First-principles data

BaMgAu2Al2 [P-3m1], (11-20) surface, 6.7 Å film by mBEEF → DOS near E<sub>F</sub> (about ±0.2 eV) 0.655 states/eV per atom
monoclinic Au<sub>3</sub>Ag<sub>4</sub> [C2/m], (100)-oriented surface, thickness t = 12.3 Å by optB86b-vdW (remark: doubtful) → DOS near E<sub>F</sub> (about ±0.2 eV) 0.262 states/eV per atom
MnP-type WP [Pnma], (110) surface, 8.4 Å film by BEEF-vdW → DOS near E<sub>F</sub> (about ±0.2 eV) 0.586 states/eV per atom
tetragonal HfMoSi<sub>4</sub> [P4/mmm], (110)-oriented surface, thickness t = 4.5 Å by LDA → DOS near E<sub>F</sub> (about ±0.2 eV) 0.614 states/eV per atom
AuZn2Ga, (110) film, about 7 Å thick, with Ni for the outermost Au by rMS-RPBEl (remark: doubtful) → DOS near E<sub>F</sub> (about ±0.2 eV) 0.445 states/eV per atom
CaMgPt<sub>2</sub>Al, slab cut parallel to the (100) plane, ca. 10 Å thick, outermost aluminum exchanged for gallium by HSE06 (remark: doubtful) → DOS near E<sub>F</sub> (about ±0.2 eV) 0.343 states/eV per atom
monoclinic Cr<sub>2</sub>Hf<sub>2</sub>C<sub>3</sub> [C2/m], (001)-oriented surface, thickness t = 4.8 Å by PBEsol → DOS near E<sub>F</sub> (about ±0.2 eV) 0.749 states/eV per atom, electron spin polarization in an energy window around E<sub>F</sub> -7.35 %, largest atomic spin magnetic moment 0.499 μB
tetragonal WCo<sub>5</sub>Al<sub>4</sub> [P4/mmm] by r2SCAN → DOS near E<sub>F</sub> (about ±0.2 eV) 0.407 states/eV per atom
monoclinic CoMnS<sub>3</sub> [P2<sub>1</sub>/m], (100)-oriented surface, thickness t = 22.6 Å by PBEsol → DOS near E<sub>F</sub> (about ±0.2 eV) 0.508 states/eV per atom, electron spin polarization in an energy window around E<sub>F</sub> -6.42 %, largest atomic spin magnetic moment 2.611 μB
rhombohedral NaTbSe<sub>2</sub> [R-3m] by r2SCAN → DOS near E<sub>F</sub> (about ±0.2 eV) 1.195 states/eV per atom, mean Fermi speed 0.501 10⁵ m/s, electron spin polarization in an energy window around E<sub>F</sub> -100 %, largest atomic spin magnetic moment 5.802 μB
tetragonal LaIr<sub>4</sub>B<sub>4</sub> [P4<sub>2</sub>/n], (001)-oriented surface, thickness t = 5.9 Å by HSE06 → DOS near E<sub>F</sub> (about ±0.2 eV) 0.333 states/eV per atom
tetragonal MoRhPt [I4mm], (110)-oriented surface, thickness t = 3.9 Å by HSE06 → DOS near E<sub>F</sub> (about ±0.2 eV) 0.520 states/eV per atom
tetragonal Fe<sub>2</sub>Pd<sub>3</sub>Au [P4/mmm], (110)-oriented surface, thickness t = 5.8 Å by PBEsol (remark: doubtful) → DOS near E<sub>F</sub> (about ±0.2 eV) 0.804 states/eV per atom, electron spin polarization in an energy window around E<sub>F</sub> -52.55 %
trigonal V<sub>4</sub>Au<sub>2</sub>CN [P-3m1] by OFR2 → DOS near E<sub>F</sub> (about ±0.2 eV) 0.642 states/eV per atom
orthorhombic MgZr<sub>3</sub>Pt<sub>2</sub>PdIn<sub>2</sub> [Amm2] by PBEsol → DOS near E<sub>F</sub> (about ±0.2 eV) 0.444 states/eV per atom, G<sub>H</sub> 59.00 GPa, Young's modulus E in the Hill approximation 155.1 GPa, isotropic Poisson ratio (VRH) 0.315, longitudinal wave velocity of the polycrystalline aggregate 4.662 km s⁻¹, transverse elastic wave velocity in the polycrystal 2.424 km s⁻¹
SrPd2Au4 [I4/mmm], (100) surface, 7.0 Å film by PBEsol (remark: doubtful) → DOS near E<sub>F</sub> (about ±0.2 eV) 0.359 states/eV per atom